With DFT-LDA, we obtain for monoclinic Mo₂As₃(001) (P2₁/m) (8.6 Å film) (remark: doubtful: it includes the strain energy of another functional's geometry) a surface energy of 1.72 J m⁻².
With PET-OMat-S (machine-learned potential), we obtain for the (110) surface of Mg2NiAg (Fm-3m) (6.7 Å film) a surface energy of 0.96 J m⁻².
Calculations on tetragonal LaTa₂Fe₃(110) (P4/mmm) (4.3 Å film) with DFT (PBEsol) yield a surface energy of 1.78 J m⁻².
Calculations on the (100) surface of BaAg2Sn2 (I4/mmm) (9.6 Å film) with PET-MAD-S 1.6 (machine-learned potential) yield a surface energy of 0.74 J m⁻².
Calculations on trigonal Cu₂HfP₂(0001) (P3̄m1) (12.1 Å film) with r2SCAN meta-GGA yield a surface energy of 0.69 J m⁻².
Calculations on orthorhombic HfTi₂SiO₈(100) (Cmm2) (9.6 Å film) with DFT-LDA (remark: doubtful: it includes the strain energy of another functional's geometry) yield a surface energy of 1.15 J m⁻².
Calculations on the (010) surface of Sn2SiGe2 (C2/m) (7.6 Å film) with r2SCAN+rVV10 (remark: doubtful: it includes the strain energy of another functional's geometry) yield a surface energy of 0.70 J m⁻².
With r2SCAN+D3(BJ)-ATM, we obtain for tetragonal ZrVSb(100) (I4/mmm) (8.0 Å film) a surface energy of 1.85 J m⁻².
Calculations on orthorhombic Hf₆Fe₅Ni(001) (Immm) (19.8 Å film) with SevenNet-0 (machine-learned potential) yield a surface energy of 2.13 J m⁻².
With HSE06 hybrid DFT, we obtain for rhombohedral ZnAlPS(112̄0) (R3m) (13.4 Å film) a surface energy of 0.73 J m⁻².
Calculations on monoclinic Ag₂SO₃(001) (P2₁/c) (4.7 Å film) with PET-OMAD-S (machine-learned potential) yield a surface energy of 0.27 J m⁻².
With GAM, we obtain for monoclinic TlCuBiCl₆(100) (C2) (13.8 Å film) (remark: doubtful: it includes the strain energy of another functional's geometry) a surface energy of 0.17 J m⁻².
With SevenNet-l3i5 (machine-learned potential), we obtain for monoclinic IrSi(010) (P2₁/c) (15.9 Å film) a surface energy of 1.33 J m⁻².
Calculations on the (100) surface of TaWMo (Fmm2) (7.9 Å film) with EAM (force field) yield a surface energy of 2.62 J m⁻².
Calculations on cubic TiMo₂Al(110) (F4̄3m) (11.0 Å film) with PET-OMat-S (machine-learned potential) yield a surface energy of 2.04 J m⁻².
Calculations on tetragonal LaAuN(100) (P4/nmm) (5.5 Å film) with TM (remark: doubtful: it includes the strain energy of another functional's geometry) yield a surface energy of 1.59 J m⁻².